Calculations on tetragonal Ni-Pd-Ag compound Ni₄Pd₅Ag [P4/mmm, No. 123] with r²SCAN yield a d(log moment)/d(log volume) of 0.53 and a bulk modulus −V(∂P/∂V) of 176 GPa. With r²SCAN, we obtain for rhombohedral Co-Pd-Cu compound CoPd₁₂Cu₆ [R-3, No. 148] a Co 3d orbital occupancy per atom of 7.5, an occupied Co 3d band center relative to the Fermi level of -2.94 eV, a Pd 4d orbital occupancy per atom of 9.4, an occupied Pd 4d band center relative to the Fermi level of -2.65 eV, a Cu 3d orbital occupancy per atom of 9.8 and an occupied Cu 3d band center relative to the Fermi level of -2.10 eV. Calculations on AgC4NH3I [P-1] with r2SCAN+rVV10 yield a Pugh ratio (K/G) of 3.36, a longitudinal wave speed cL of 2.44 km/s, a transverse sound velocity of 1.13 km/s, a Debye velocity of 1.27 km/s, a Debye temperature TD of 157 K and a theoretical minimum κL of 0.45 W/m·K. Calculations on cubic TlCuCr₄Se₈ (thallium copper chromium selenide) [F-43m, No. 216] with r²SCAN yield a Tl 6s orbital occupancy per atom of 1.3, an occupied Tl 6s band center relative to the Fermi level of -7.13 eV, a Tl 6p orbital occupancy per atom of 1.5, a Cu 3d orbital occupancy per atom of 9.7, an occupied Cu 3d band center relative to the Fermi level of -1.61 eV and a Cr 3d orbital occupancy per atom of 4.7. Calculations on trigonal Ti-Pt-Zn compound TiPtZn [P-3m1, No. 164] with r²SCAN yield an elastic modulus c11 of 263 GPa, an elastic modulus c12 of 152 GPa, an elastic modulus c13 of 101 GPa, an elastic modulus c33 of 258 GPa, an elastic modulus c44 of 3.2 GPa and an elastic modulus c14 of 15.3 GPa. With r2SCAN+rVV10, we obtain for orthorhombic FrAuPuSe₃ (francium gold plutonium selenide) [Cmcm, No. 63] a separation of the two highest valence bands in the VBM spin channel of 0.13 eV. With r²SCAN, we obtain for monoclinic Mg-Pd-Au compound Mg₄Pd₂Au₃ [C2/m, No. 12] a mean Mg Bader volume of 5.7 Å³, a mean Pd Bader volume of 23.6 Å³ and a mean Au Bader volume of 26.7 Å³. Calculations on rhombohedral Ag₃InF₆ (silver indium fluoride) [R-3c, No. 167] with r2SCAN shifted to the HSE06 gap yield an E_onset (direct absorption, α = 1/μm) of 3.41 eV, a theoretical absorption onset energy minus bandgap of 0.56 eV, an E_onset (direct absorption, α = 10/μm) of 6.21 eV, an α_direct at λ = 589 nm of 0.00 per μm and an ideal PCE at 0.5 μm absorber thickness (direct transitions only) of 2.4 %.